Computed values

| compound | space group | system | functional | remark | result |
|---|---|---|---|---|---|
| gaseous Fe(C11H16N)2 | - | from the crystal with space group P21212, 2 formula units per primitive cell | rev-vdW-DF2 | - | permanent electric dipole moment (μ) 2.71 D; lowest harmonic vibrational frequency 21 cm⁻¹; d_avg(Fe–C) 2.051 angstrom |
| amorphous InGaZnO4 | - | In atom (neighbours O at 2.05, 2.12, 2.14, 2.28 and 2.36 Å; H at 1.99 Å; nearest metal Zn at 2.94 Å; 1.99 Å from the defect) at an O vacancy holding one H (charge 0; as H on metal; the missing O was bonded to 3 In and 1 Zn; nearest metals Zn at 1.8 Å, In at 2.2 Å, In at 2.4 Å, In at 2.4 Å and Ga at 3.7 Å) | DFT (r2SCAN) | a learned potential made the glass; it may ionize in a larger cell; this form is never the stable one in HSE06 | l = 0 component of the spin population in the atom's PAW augmentation sphere 0.019 electrons; n_p↑ − n_p↓ within the atomic PAW sphere 0.018 electrons; local d spin magnetization in the PAW sphere 0.005 electrons |
| niobium phosphide (NbP) | I41md | free-standing (100) nanofilm (thickness 0.67 nm), slab of 4 atomic layers, ordered F adlayer (2.6 atoms/nm²) on the top surface, 300 K, transport along [010] | PBEsol + non-self-consistent spin-orbit coupling on rescaled r²SCAN geometries | not checked against measurements | ballistic electrical conductance per unit transverse length 3.33 G₀/nm; ballistic conductance per unit area 0.388 ×10¹⁵ S/m²; specific ballistic conductance (G/A) divided by its bulk value 6.67; relative conductivity σ/σ_bulk (constant-τ approximation, same τ for both) 3.64; G_bal/G_bal,clean along the same crystal direction 0.818 |
| loss of one H atom from adsorbed PH2 to the Pt(111) surface, leaving PH* and H* | - | - | optB88-vdW//rev-vdW-DF2 | the same calculation in rev-vdW-DF2 missed its lab check | activation energy from the adsorbed reactant 0.26 eV |